* Au₄Pd₄Ge (space group I4/mmm): MACE-MPA-0 (machine-learned potential) elastic stiffness constant C44 35.17 GPa, Poisson's ratio (Voigt–Reuss–Hill average) 0.402, longitudinal wave velocity of the polycrystalline aggregate 3.407 km s⁻¹, S-wave velocity of the polycrystalline material 1.377 km s⁻¹, Debye temperature from elastic wave velocities 181.7 K
* C₁₄H₁₀N₄O₄ (space group P1̄), -1.6% uniaxial strain along [100]: r2SCAN+D3(BJ) largest C–ligand distance in the first coordination shell 1.425 Å
* Ga₂Al₄P₅As (space group P3m1): HSE06 a-axis length 3.888 Å, c-axis lattice parameter 19.05 Å, density 3.177 g/cc, average nearest-neighbor distance 2.372 Å, minimum first-shell distance around Al 2.365 Å, largest Al–ligand distance in the first coordination shell 2.409 Å
* YGaCl6 (space group R-3), on the lattice of BiGaCl6: PBEsol Voigt–Reuss–Hill shear modulus 17.99 GPa, isotropic Young's modulus in the Voigt–Reuss–Hill (VRH) scheme 42.12 GPa, elastic stiffness constant C11 38.82 GPa, elastic stiffness constant C12 1.01 GPa, elastic stiffness constant C13 17.36 GPa